Ir3CuZn4 [Fmmm, no. 69]
functional: WC
DOS within ~0.4 eV of EF: 0.429 states/eV per atom

Mn2C [Pnnm, no. 58], ε_[010] = +1.6%, uniaxial
functional: SCAN
total magnetic moment per atom: 1.7 μB per atom